Computed values

With r²SCAN+rVV10, we obtain for Au2Bi2ZrO4Se2 in I4/mmm (remark: doubtful: it includes the strain energy of another functional's geometry) a formation energy from the elements of -1.4 eV atom⁻¹.

Calculations on MnGe2SeTe2 in I4/mmm with r2SCAN (remark: not the ground state) yield a formation energy from the elements of -0.2 eV atom⁻¹.

Calculations on ordered Ge0.5Sn0.5S0.5Te0.5 in #10 with PBEsol yield a formation energy from the elements of -0.2 eV atom⁻¹.

With r2SCAN, we obtain for intermetallic Nb2Ni2In in #127 a formation energy from the elements of -0.2 eV atom⁻¹.

With MACE-MPA-0 (machine-learned potential), we obtain for intermetallic PdNi6 in #166 a formation energy from the elements of 0.1 eV atom⁻¹.

Calculations on intermetallic ScTiCo2 in #123 with PBEsol yield a formation energy from the elements of -0.4 eV atom⁻¹.

Calculations on AlGa4NSb4 in #160 with PBEsol yield a formation energy from the elements of 0.0 eV atom⁻¹.

Calculations on thortveitite-type Y2Si2O7 with HSE06 yield a formation energy from the elements of -3.4 eV atom⁻¹.

With r2SCAN, we obtain for Zn2SbPO6 in #63 a formation energy from the elements of -1.9 eV atom⁻¹.

With LDA, we obtain for TiPtSe2Te2 in #156 (remark: doubtful: it includes the strain energy of another functional's geometry) a formation energy from the elements of -0.6 eV atom⁻¹.

Calculations on Hf3Si3N8 in R3 with r2SCAN yield a formation energy from the elements of -1.3 eV atom⁻¹.

Calculations on Y3PdNiCuIn3 in #174 with HSE06 yield a formation energy from the elements of -0.7 eV atom⁻¹.

With HSE06, we obtain for BiInF6 (bismuth indium fluoride) in #147 (remark: doubtful: it relaxed to a cell whose proportions differ from the given one's by over 8%) a formation energy from the elements of -2.5 eV atom⁻¹.

Calculations on Tl2Bi2Se5 (thallium bismuth selenide) in #164 with PET-OMat-S (machine-learned potential) (remark: doubtful: it includes the strain energy of another functional's geometry) yield a formation energy from the elements of -0.3 eV atom⁻¹.

With r2SCAN, we obtain for BiHf5N4 (bismuth hafnium nitride) in #12 a formation energy from the elements of -1.3 eV atom⁻¹.

Calculations on AgLi2InF6 (silver lithium indium fluoride) in #146 with r2SCAN yield a formation energy from the elements of -2.6 eV atom⁻¹.